Simulation summary

Calculations on Zr2Nb2AlGa (Cmcm) with PBEsol (remark: doubtful: the cell and its end members may not have kept one structure) yield a ZrNbGa–ZrNbAl mixing energy (I4/mmm endmembers as reference) of 2.021 meV per atom.